LDA run on Ti3CN2 [P-3m1], Hf(Ti) (next to 3 C and 3 N), 1 out of 12 (remark: doubtful: it includes the strain energy of another functional's geometry) finished: substitutional energy = 0.32 eV